| compound | symmetry | case | theory | remark | result |
|---|---|---|---|---|---|
| LiZrIrSn | No. 216 | - | DFT (LDA) | - | hole conductivity effective mass (directional harmonic mean) 0.654 m_e; Voigt–Reuss–Hill shear modulus 81.30 GPa; VRH-averaged elastic modulus E 208.8 GPa; stiffness matrix element C11 231.9 GPa; stiffness matrix element C12 126.0 GPa |
| HfSeCl2 | No. 160 | - | DFT (LDA) | doubtful | hole conductivity effective mass (directional harmonic mean) 0.610 m_e |
| ordered ZnS0.5Se0.25Te0.25 | No. 6 | ε_biax = -1.6% in the (001) plane | DFT-r2SCAN | - | hole conductivity effective mass (directional harmonic mean) 0.334 m_e; strain energy 4.442 meV atom⁻¹; mean in-plane stress (negative in compression) -1.999 GPa |
| Ba2Cu2Cd2Te5 | No. 12 | - | GAM | - | hole conductivity effective mass (directional harmonic mean) 0.272 m_e |